MACE-MPA-0 (machine-learned potential) predicts that ZrIn2N3 (Immm) has a formation energy of -0.3 eV/atom. DFT (r2SCAN) gives Ga7Al5C3 (P1, No. 1) (remark: doubtful: it includes the strain energy of another functional's geometry) a formation energy of 0.3 eV/atom. revPBE gives Ti2Zr2HfN5 (R-3m, No. 166) (remark: doubtful: it includes the strain energy of another functional's geometry) a formation energy of -1.7 eV/atom. DFT (PBE) gives ZrGeSi4N8 (C2/m) (remark: doubtful: it includes the strain energy of another functional's geometry) a formation energy of -0.6 eV/atom.